DFT results

Task: estimate the DFT-r2SCAN result for SrMg2Sn2 in I4/mmm.
Answer: shear modulus 23.6 GPa, Young's modulus 59.7 GPa, Poisson ratio 0.27, density 4.41 g/cm³, hydrostatic bulk modulus 42.4 GPa and universal anisotropy index 0.36

Q: What does DFT-r2SCAN give for Sr₂CuAu₆Al in C2/m?
A: The absorption of a small sphere in water (400 to 700 nm) is 26 μm²/μm³ and the absorption of a small sphere in water (700 to 1350 nm) is 5.5 μm²/μm³.

Q: What does r2SCAN+rVV10 give for BaAgBi₂ in P4/nmm?
A: The density is 8.60 g/cm³.

Q: What does r2SCAN+rVV10 give for Ag6NbCl12 in R-3?
A: The field gradient Vzz (Ag) is -4.37 ×10²¹ V/m², the field gradient's asymmetry (Ag) is 0.11, the field gradient Vzz (Nb) is -0.13 ×10²¹ V/m², the field gradient's asymmetry (Nb) is 0.00, the quadrupole coupling size (Nb) is 0.994 MHz and the highest NQR line (Nb) is 0.166 MHz.

Q: What does DFT-r2SCAN give for SrNiSn₄ in Cmcm?
A: The absorption of a small sphere in water (400 to 700 nm) is 15 μm²/μm³ and the absorption of a small sphere in water (700 to 1350 nm) is 3.4 μm²/μm³.

Task: estimate the DFT-HSE06 result for Ba₂ThMoO₆ in I4/m.
Answer: calculated least direct gap 1.46 eV

Q: What does r2SCAN+rVV10 give for C₁₀H₂₀Cl₂CuN₄O₁₀ in P-1?
A: The other spins edge below the valence band top is 0.04 eV and the other spins edge above the conduction band bottom is 1.75 eV.

Task: estimate the DFT-HSE06 result for KNaPaTe₃ in P2₁/m.
Answer: calculated least direct gap 1.95 eV

Q: What does r2SCAN+rVV10 give for C₁₀H₁₀N₄O in Cc?
A: The electron density of states mass is 15 m_e, the effective density of conduction states at 300 K is 1.5e+21 per cm³, the distance to the next conduction band is 0.00 eV, the hole mass is 4.4 m_e, the hole density of states mass is 9.0 m_e and the effective density of valence states at 300 K is 6.8e+20 per cm³.

Task: estimate the DFT-r2SCAN result for AgGa₆Sn in P-1.
Answer: mean Bader basin volume (Ag) 20.2 Å³, mean Bader basin volume (Ga) 18.6 Å³ and mean Bader basin volume (Sn) 24.6 Å³

Task: estimate the r2SCAN+U result for AcScPuO₆ in P-31c.
Answer: electrons per atom (filled shells, Pu 6d) 1.5, band centre from the valence band top (filled shells, Pu 6d) -3.70 eV, electrons per atom (filled shells, Pu 5f) 4.7, band centre from the valence band top (filled shells, Pu 5f) -2.05 eV, electrons per atom (filled shells, O 2p) 4.6 and band centre from the valence band top (filled shells, O 2p) -2.59 eV

Task: estimate the DFT-r2SCAN result for HfZr2Zn2 in P4/mbm.
Answer: colour CIELAB (L*) 71, colour CIELAB (a*) 6, colour CIELAB (b*) 6 and colour CIELAB (C*) 8

Q: What does DFT-r2SCAN give for ScTaCo₂ in P4/mmm?
A: The states at Fermi level with spin-orbit coupling is 0.52 per eV per atom and the cohesive energy with spin-orbit coupling is 5.48 eV/atom.

Task: estimate the r2SCAN shifted to the HSE06 gap result for K₂RuF₈ in C2/m.
Answer: refractive index at long wavelengths 1.54, electronic permittivity 2.37, refractive index at 589 nm 1.57, birefringence at long wavelengths 0.128, birefringence at 589 nm 0.154 and Abbe number 22

Q: What does DFT-r2SCAN give for Ba₂Pt₆GeAs in R-3m?
A: The elastic constant (C11) is 177 GPa, the elastic constant (C12) is 96.8 GPa, the elastic constant (C13) is 90.3 GPa, the elastic constant (C33) is 158 GPa, the elastic constant (C44) is 22.7 GPa and the elastic constant (C14) is -9.3 GPa.

Q: What does DFT-r2SCAN give for Ta₃VB₈ in P6/mmm (remark: metallic, and in good metals electrons carry most of the heat)?
A: The bulk over shear modulus is 1.34, the longitudinal sound speed is 7.35 km/s, the transverse sound speed is 4.49 km/s, the mean sound speed is 4.96 km/s, the Debye temperature is 716 K and the minimum lattice thermal conductivity is 2.1 W/(m K).

Q: What does DFT-r2SCAN give for V₃Mn₂ in P4/mmm?
A: The Curie Weiss temperature is -6920 K.

Task: estimate the DFT-r2SCAN result for CaSc3Cu8 in P3m1.
Answer: resistivity times mean free path along worst axis 15.9 ×10⁻¹⁶ Ω m²

Q: What does r2SCAN+rVV10 give for RaLaBr₄ in C2/c?
A: The permittivity at 633 nm (ε1) is 2.5 and the permittivity at 633 nm (ε2) is 2.0.

Task: estimate the DFT-r2SCAN result for Co₅NiGa₆ in Cmmm.
Answer: electrons per atom (filled shells, Co 3d) 8.0, band centre from the Fermi level (filled shells, Co 3d) -1.99 eV, electrons per atom (filled shells, Ni 3d) 8.9, band centre from the Fermi level (filled shells, Ni 3d) -2.38 eV, electrons per atom (filled shells, Ga 4s) 1.0 and band centre from the Fermi level (filled shells, Ga 4s) -7.90 eV

Task: estimate the DFT-r2SCAN result for Co₄RhPd in F-43m.
Answer: interband ε2 (0.5 eV) 74, interband ε2 (0.75 eV) 32, interband ε2 (1 eV) 29, interband ε2 (1.25 eV) 25, interband ε2 (1.5 eV) 24 and interband ε2 (2 eV) 24

Task: estimate the r2SCAN+rVV10 result for NaScTe₄ in P4/nbm.
Answer: quadrupole coupling size (Sc) 7.05 MHz, highest NQR line (Sc) 1.51 MHz, field gradient Vzz (Te) 66.9 ×10²¹ V/m² and field gradient's asymmetry (Te) 0.34

Q: What does DFT-r2SCAN give for AgSn in Cmcm?
A: The mean Bader charge (Ag) is -0.27 e and the mean Bader charge (Sn) is 0.27 e.

Q: What does DFT-r2SCAN give for V₅W₄Fe in P4/mmm?
A: The nearest neighbours (V–Fe) is 2.59 Å and the nearest neighbours (V–W) is 2.64 Å.

Q: What does DFT-r2SCAN give for SrMgCuSn₂ in I-4m2 (remark: metallic, and in good metals electrons carry most of the heat)?
A: The bulk over shear modulus is 1.78, the longitudinal sound speed is 4.04 km/s, the transverse sound speed is 2.29 km/s, the mean sound speed is 2.54 km/s, the Debye temperature is 259 K and the minimum lattice thermal conductivity is 0.56 W/(m K).

Q: What does r2SCAN+rVV10 shifted to the HSE06 gap give for MnTi2S6 in P-3m1?
A: The calculated onset above band gap is 0.52 eV, the onset of direct absorption at 10 per μm is 1.35 eV, the direct absorption at 589 nm is 35 per μm and the efficiency of an ideal solar cell 0.5 μm thick by direct absorption is 12.2 %.

Task: estimate the DFT-r2SCAN result for Ba2Ni3Ga5 in Ibam.
Answer: reflectance (450 nm) 45 %, reflectance (550 nm) 50 %, reflectance (633 nm) 56 % and reflectance (650 nm) 57 %

Q: What does DFT-r2SCAN give for SrPdPtSn in R3m?
A: The interband ε2 (0.5 eV) is 32, the interband ε2 (0.75 eV) is 12, the interband ε2 (1 eV) is 6.1, the interband ε2 (1.25 eV) is 4.2, the interband ε2 (1.5 eV) is 7.2 and the interband ε2 (2 eV) is 6.7.

When PbCd2O4 (amorphous) is measured, the optical gap is 1.8 eV.
Q: What does DFT-r2SCAN give for PbCd2O4 in Pbam?
A: The calculated least direct gap is 0.41 eV and the calculated band gap with spin-orbit coupling is 0.30 eV.

Task: estimate the DFT-r2SCAN result for TiTaAlC in P-3m1.
Answer: volume 14.1 Å³ per atom

Task: estimate the DFT-r2SCAN result for Pd₆Ag₂BP in R-3.
Answer: reflectance (450 nm) 53 %, reflectance (550 nm) 52 %, reflectance (633 nm) 54 % and reflectance (650 nm) 54 %

Task: estimate the DFT-r2SCAN result for Fe₂CoPd₃ in Cmmm.
Answer: volume 13.5 Å³ per atom